Computed values

[PBEsol] TiPdSi2 (space group P2_1/m, #11): lattice parameter a = 4.873 Å, b-axis lattice constant = 3.513 Å, lattice constant c = 6.901 Å, theoretical density = 5.927 g cm⁻³, nearest-neighbor distance averaged over all atoms = 2.422 Å, conventional unit cell angle β = 93.47 deg